AlCo2Ta (P4/mmm, tetragonal), (110) facet, 3.9 Å thick / r²SCAN / DOS near EF (about ±0.2 eV) 0.964 states/eV per atom
CaC2-type lutetium dicarbide / PBEsol / DOS near EF (about ±0.2 eV) 0.230 states/eV per atom / Fermi velocity averaged over the Fermi surface 10.27 10⁵ m/s
Cu2As (P4/nmm, tetragonal) / LDA / DOS near EF (about ±0.2 eV) 0.360 states/eV per atom
Pd2Ag3LiH4 (Amm2, orthorhombic), (010) facet, 9.2 Å thick / PBEsol / DOS near EF (about ±0.2 eV) 0.125 states/eV per atom
cobalt disilicide, (111) surface slab, about 12 Å thick, with copper in place of the outermost silicon / LDA / DOS near EF (about ±0.2 eV) 0.448 states/eV per atom
Zr3Al, (111) film, about 8 Å thick / r²SCAN / DOS near EF (about ±0.2 eV) 1.687 states/eV per atom
PdTa2S6 (C2/m, monoclinic), 2D form, 1 monolayer / PBE / DOS near EF (about ±0.2 eV) 0.150 states/eV per atom
orthorhombic platinum silicide (Pnma, orthorhombic) / PW91 / DOS near EF (about ±0.2 eV) 0.233 states/eV per atom
alpha-titanium trichloride, 2D form, 1 monolayer / rev-vdW-DF2 / DOS near EF (about ±0.2 eV) 0.699 states/eV per atom / spin polarization ratio near the Fermi energy 99.93 % / maximum spin magnetic moment on a single atom 0.834 μ_B
Ga2RuLi (Fm-3m, cubic), (110) facet, 4.3 Å thick / PBE / DOS near EF (about ±0.2 eV) 0.579 states/eV per atom
AuSbTe2 (R3m), (11-20) surface, 6.2 Å film / PBE / DOS near EF (about ±0.2 eV) 0.502 states/eV per atom
Sn4CuPd3 (P-3m1, trigonal), (10-10) facet, 7.1 Å thick / PBE (remark: doubtful) / DOS near EF (about ±0.2 eV) 0.501 states/eV per atom